First-principles data

Q: What does r2SCAN give for GeSi6C7 (Imm2)?
A: The energy of formation is -0.3 eV/atom.

Q: What does PBEsol give for LaZnP (P63/mmc)?
A: The energy of formation is -0.9 eV/atom.